{"formula": "Ru grain boundary on (20-23) with interstitial hole 1 occupied by C", "xc": "r2SCAN (relaxing)", "segregation energy per defect [eV]": -1.33, "excess volume [Å]": 0.352, "specific resistance [fΩ m²]": 0.6656}
{"formula": "Cu Σ13(510) GB (structure 2) with two vacancies (one at the loose site, one at the tight site)", "xc": "PET-MAD (a learned potential)", "segregation energy per defect [eV]": -1.07, "boundary energy [J/m²]": 1.15, "excess volume [Å]": 0.218}
{"formula": "Σ17(410) grain boundary in Cu with C in hole 1 and C in hole 2 and C for its roomy atom", "xc": "PET-MAD (a learned potential)", "segregation energy per defect [eV]": -1.10, "boundary energy [J/m²]": -1.05, "excess volume [Å]": 1.16}
{"formula": "Σ9(221) copper grain boundary with sulfur replacing the host atom at the small-volume site in a 2-fold cell", "xc": "PET-MAD (a learned potential)", "segregation energy per defect [eV]": 0.149, "excess volume [Å]": 0.583}